DFT results

gas-phase DEA pathway of BCl₃(AsH₃) with BCl₃⁻ as the ionic fragment and AsH₃ as the neutral fragment by CCSD(T)//ωB97X-D3(BJ) (remark: not checked against measurements) -> thermochemical threshold energy at 0 K -0.57 eV
wurtzite GaN (P63mc), Si on N's site, net spin 1 μB at charge 0 and 0 μB at charge -1 by r²SCAN + one-dimensional multiphonon theory with HSE06 coupling (remark: other routes probably dominate; such values missed their lab check badly, and real capture can be far faster) -> direct multiphonon capture cross-section at 300 K (electron capture at charge 0) 1e-20 cm²
ditungsten nitride (I4₁/amd), O randomly substituted for N, 12.0 per 100 lattice sites, or 36% of the N sites by LDA on PBEsol geometries -> density of states at the Fermi level 0.56 states/(eV atom)
amorphous HfO2 with 6.7 OH per nm², reaction [C2F3O2]* + Hf(NMe2)4 → NMe2* + [C2F3O2]Hf(NMe2)3* (Hf(NMe2)4 = tetrakis(dimethylamido)hafnium) at a full inhibitor layer of CF3COOH (bound by CF3COOH + OH* → C2O2F3* + H2O; 4.2 per nm²), less one molecule per cell,, 1.19 nm² cell by r²SCAN+rVV10 (remark: not checked against measurements; in the adsorbed product the ligand only bridges to the surface; one patch of a glass that a learned potential made) -> reaction energy (from the separated reactants to the adsorbed products) -0.68 eV
hydroxylated α-Al₂O₃(0001) with a bridging OH density of 15.3 nm⁻², band of the bend of OH bonded to two Al (the 2nd highest in wavenumber of 3 such; 2 modes per cell) at the reacting site before the step O-H* + SiMe3(NMe2) → O-SiMe3* + HNMe2, 1.4 nm² cell by r²SCAN+rVV10 (remark: such values missed their lab check in r2SCAN+rVV10; less sure, as it couples to atoms that were held) -> harmonic wavenumber (intensity-weighted mean) 807 cm-1, harmonic wavenumber with D in place of H 636 cm-1
reaction TeCl(NCO)(g) + e⁻ → TeCl⁺(g) + NCO(g) + 2e⁻ by ωB97M-V//ωB97X-D3(BJ) (remark: not checked against measurements) -> thermochemical threshold energy at 0 K 11.32 eV
gas-phase dissociative ionization e⁻ + Mo(CO)3(PMe3) → Mo(CO)2(PMe3)⁺ + CO + 2 e⁻ by PBE0-D3(BJ)//ωB97X-D3(BJ) (remark: not checked against measurements) -> thermochemical threshold energy at 0 K 8.57 eV
gas-phase reaction SnCl4(py) → SnCl4 + pyridine, py: pyridine by a collision-limit estimate on ωB97M(2)//PBE0-D3(BJ) (remark: not checked against measurements) -> log10 of an upper bound on the high-pressure rate constant in s⁻¹ (200 °C) 10.7, log10 of an upper bound on the high-pressure rate constant in s⁻¹ (300 °C) 12.0, log10 of an upper bound on the high-pressure rate constant in s⁻¹ (400 °C) 12.8